transition-state theory on HSE06-D3(BJ)//r²SCAN+rVV10 gives the etch step (*N)2SiF2 + HF(g) → (*N)SiF3 + *NH (HF breaking the Si-N back bond; once the site has reacted with 1 HF; the site also has a dative bond to *NH2) on β-phase Si3N4 (0001) surface functionalized with fluorine at 6.0 atoms/nm² and NH at 6.0 groups/nm² (computational cell spanning 1.50 nm² in the surface plane) (remark: r2SCAN+rVV10 missed its lab check on barriers; a lower adsorbed state, with the proton already passed, may exist) a decadic logarithm of the barrier-crossing rate constant in s⁻¹ from the adsorbed state at 25 °C of -4.9, a decadic logarithm of the barrier-crossing rate constant in s⁻¹ from the adsorbed state at 250 °C of 2.3 and a decadic logarithm of the barrier-crossing rate constant in s⁻¹ from the adsorbed state at 600 °C of 6.1. transition-state theory on HSE06-D3(BJ)//r²SCAN+rVV10 gives the reaction Cl* + H* → HCl(g) (recombinative desorption) at the two atoms of one dimer (Si-Cl and Si-H) on Si(001) 2×1 surface, H-terminated away from the reaction site, with one Sb atom immediately beneath the site (cell cross-section 2.36 nm² parallel to the surface) (remark: r2SCAN+rVV10 missed its lab check on barriers) a log10 k (k in s⁻¹) at 400 °C of -0.8, a log10 k (k in s⁻¹) at 600 °C of 2.5, a log10 k (k in s⁻¹) at 800 °C of 4.6 and a log10 k (k in s⁻¹) at 1000 °C of 6.1. transition-state theory on HSE06-D3(BJ)//r²SCAN+rVV10 gives the reaction O-H* + SiH3(NSi2H6) → O-SiH3* + disilazane (first ligand exchange) on silanol-terminated SiO2(101) in the α-cristobalite structure, α_OH = 4.9 OH/nm² (single silanols only) (cell cross-section 1.63 nm² parallel to the surface) (remark: r2SCAN+rVV10 missed its lab check on barriers) a log k (base 10, s⁻¹) referenced to the adsorbed state, T = 300 °C of 3.6 and a log k (base 10, s⁻¹) referenced to the adsorbed state, T = 400 °C of 4.7. transition-state theory on RPBE//r²SCAN+rVV10 predicts that the reaction SiH2CH3* → SiH2* + CH3* (decomposition of an adsorbed fragment; the group's CH3 moves to a surface Ge atom that is two bonds from its site, and its Si atom bonds to a surface Ge atom that is two bonds from its site) at the two atoms of one dimer (Ge-SiH2CH3 and Ge-H) on otherwise clean Si(001)-2×1, with its top layer of Ge (2.36 nm² cell) (remark: r2SCAN+rVV10 missed its lab check on barriers; a state with two lone dangling bonds may have a lower, spin-polarized form; a structure isn't fully relaxed) has a log10 k (k in s⁻¹) at 400 °C of -2.1, a log10 k (k in s⁻¹) at 600 °C of 1.1, a log10 k (k in s⁻¹) at 800 °C of 3.1 and a log10 k (k in s⁻¹) at 1000 °C of 4.5. transition-state theory on RPBE//r²SCAN+rVV10 predicts that the reaction CH3* + H* → CH2* + H2(g) (elimination from an adsorbed fragment; the group's H leaves with the other site's H, and its C atom bonds to that site) at an atom of a step's edge and the lower terrace's nearest (Si-CH3 and C-H) on H-precovered 4H-SiC(000-1) surface with bilayer steps, bare only where the reaction needs open sites (cell cross-section 2.62 nm² parallel to the surface) (remark: not checked against measurements) has a log10 k (k in s⁻¹) at 1100 °C of -0.6, a log10 k (k in s⁻¹) at 1350 °C of 1.9 and a log10 k (k in s⁻¹) at 1600 °C of 3.7. transition-state theory on rev-vdW-DF2//r²SCAN+rVV10 gives the reaction Si2H6(g) → Si2H5* + H* (dissociative adsorption) at the two atoms of one dimer (bare Si and bare Si) on clean 2×1 reconstruction of Si(001), using a four-dimer slab cell (cell cross-section 1.18 nm² parallel to the surface) (remark: r2SCAN+rVV10 missed its lab check on barriers) a log k (base 10, s⁻¹) referenced to the adsorbed state, T = 800 °C of 11.3 and a log k (base 10, s⁻¹) referenced to the adsorbed state, T = 1000 °C of 11.4. transition-state theory on rev-vdW-DF2//r²SCAN+rVV10 gives the reaction Al (adatom) + Si (top layer) → Al (top layer) + Si (adatom) (an adatom's exchange into the top layer) on clean strained-Si (001) surface (2×1, +1.5% in-plane strain) (cell cross-section 2.44 nm² parallel to the surface) (remark: not checked against measurements; a bare dimer is flat rather than buckled in some state; a higher saddle may lie on the way; its electronic state is in doubt; on this stretched face a flat dimer may be lower) a log10 k (k in s⁻¹) at 400 °C of 4.5, a log10 k (k in s⁻¹) at 600 °C of 6.4, a log10 k (k in s⁻¹) at 800 °C of 7.6 and a log10 k (k in s⁻¹) at 1000 °C of 8.4. transition-state theory on ωB97M-V//r²SCAN+rVV10 gives the reaction O-H* + InMe3 → O-InMe2* + CH4 (first ligand exchange) on hydroxylated bixbyite In2O3(111), with 3.4 bridging OH per nm² (1.78 nm² cell) (remark: r2SCAN+rVV10 missed its lab check on barriers) a log k (base 10, s⁻¹) referenced to the adsorbed state, T = 100 °C of 0.4, a log k (base 10, s⁻¹) referenced to the adsorbed state, T = 200 °C of 3.1, a log k (base 10, s⁻¹) referenced to the adsorbed state, T = 300 °C of 4.8 and a log k (base 10, s⁻¹) referenced to the adsorbed state, T = 400 °C of 6.0. transition-state theory on rev-vdW-DF2//r²SCAN+rVV10 gives the reaction N-H* + GaMe3 → N-GaMe2* + CH4 (first ligand exchange) on GaN(10-10) with NH2 on every surface Ga and H on every surface N, one per atom (cell cross-section 0.99 nm² parallel to the surface) (remark: r2SCAN+rVV10 missed its lab check on barriers; a higher saddle may lie on the way) a log k (base 10, s⁻¹) referenced to the adsorbed state, T = 100 °C of -4.0, a log k (base 10, s⁻¹) referenced to the adsorbed state, T = 200 °C of -0.4, a log k (base 10, s⁻¹) referenced to the adsorbed state, T = 300 °C of 1.8 and a log k (base 10, s⁻¹) referenced to the adsorbed state, T = 400 °C of 3.5. transition-state theory on HSE06-D3(BJ)//r²SCAN+rVV10 gives the reaction Cl* + H* → HCl(g) (recombinative desorption) at neighbouring atoms of two dimers in one row (Si-Cl and Si-H) on 2×1 (001) face of Si with hydrogen on the spectator sites and one dimer made up of the first atom and one Ga atom (Ga not H-terminated, 2.36 nm² slab cell) (remark: r2SCAN+rVV10 missed its lab check on barriers; a lower path may exist; the products lie above the transition state) a log10 k (k in s⁻¹) at 400 °C of -7.8, a log10 k (k in s⁻¹) at 600 °C of -2.8, a log10 k (k in s⁻¹) at 800 °C of 0.3 and a log10 k (k in s⁻¹) at 1000 °C of 2.4. transition-state theory on RPBE//r²SCAN+rVV10 gives the etch step *ReF2 + *F → ReF3(g) (the Re is an adatom, and takes F from the terrace) on Re(0001) with 1.0 F per nm² on its terrace (1.05 nm² cell) (remark: not checked against measurements; the products lie above the transition state) a log10 k for crossing the barrier at 25 °C (k in s⁻¹) of 6.2, a log10 k for crossing the barrier at 250 °C (k in s⁻¹) of 9.2 and a log10 k for crossing the barrier at 600 °C (k in s⁻¹) of 10.7. transition-state theory on r²SCAN+rVV10 gives the reaction Al (adatom) + Si (top layer) → Al (top layer) + Si (adatom) (an adatom's exchange into the top layer) on adsorbate-free Si0.5Ge0.5(001)-(2×1) with its in-plane lattice constrained to that of Si (−2.0%) (cell cross-section 2.36 nm² parallel to the surface) (remark: not checked against measurements; one random arrangement of the alloy) a log10 k (k in s⁻¹) at 400 °C of 3.1, a log10 k (k in s⁻¹) at 600 °C of 5.4, a log10 k (k in s⁻¹) at 800 °C of 6.9 and a log10 k (k in s⁻¹) at 1000 °C of 7.9. transition-state theory on r²SCAN+rVV10 predicts that the reaction Ga(C2H5)3(g) → Ga(C2H5)2* + C2H5* (dissociative adsorption; Ga(C2H5)2 goes to the P atom and C2H5 to the In atom) at two top atoms that surface each other across a trough (bare In and bare P) on clean InP(110) surface (cell cross-section 1.47 nm² parallel to the surface) (remark: this method missed its lab check on barriers) has a log k (base 10, s⁻¹) referenced to the adsorbed state, T = 400 °C of 11.7, a log k (base 10, s⁻¹) referenced to the adsorbed state, T = 550 °C of 11.9 and a log k (base 10, s⁻¹) referenced to the adsorbed state, T = 700 °C of 12.1. transition-state theory on HSE06-D3(BJ)//r²SCAN+rVV10 gives the reaction O-Zr(NEtMe)3* + H2O → O-Zr(NEtMe)2(OH)* + HNEtMe (co-reactant's ligand exchange; following O-H* + Zr(NEtMe)4 → O-Zr(NEtMe)3* + HNEtMe; the grafted Zr is bonded to one O and one OH of the surface) on amorphous InGaZnO4 with an areal OH density of 6.9 groups/nm² (cell cross-section 1.16 nm² parallel to the surface) (remark: r2SCAN+rVV10 missed its lab check on barriers; a barrierless path may exist; a lower path may exist; one patch of a glass that a learned potential made) a log k (base 10, s⁻¹) referenced to the adsorbed state, T = 100 °C of 8.9, a log k (base 10, s⁻¹) referenced to the adsorbed state, T = 200 °C of 9.7, a log k (base 10, s⁻¹) referenced to the adsorbed state, T = 300 °C of 10.1 and a log k (base 10, s⁻¹) referenced to the adsorbed state, T = 400 °C of 10.5. transition-state theory on RPBE//r²SCAN+rVV10 gives the reaction N-H* + AlMe2(OiPr) → N-AlMe(OiPr)* + CH4 (first ligand exchange) on AlN(10-10) with NH2 on every surface Al and H on every surface N, one per atom (cell cross-section 0.93 nm² parallel to the surface) (remark: r2SCAN+rVV10 missed its lab check on barriers; a higher saddle may lie on the way; other bonds change too) a log k (base 10, s⁻¹) referenced to the adsorbed state, T = 100 °C of 0.6 and a log k (base 10, s⁻¹) referenced to the adsorbed state, T = 200 °C of 3.1. transition-state theory on rev-vdW-DF2//r²SCAN+rVV10 predicts that the reaction HfCl4 → HfCl3* + Cl* (dissociative adsorption) on adsorbate-free Pt(111) (cell cross-section 1.07 nm² parallel to the surface) (remark: r2SCAN+rVV10 missed its lab check on barriers; its electronic state is in doubt) has a log k (base 10, s⁻¹) referenced to the adsorbed state, T = 100 °C of 8.2, a log k (base 10, s⁻¹) referenced to the adsorbed state, T = 200 °C of 9.1, a log k (base 10, s⁻¹) referenced to the adsorbed state, T = 300 °C of 9.7 and a log k (base 10, s⁻¹) referenced to the adsorbed state, T = 400 °C of 10.2.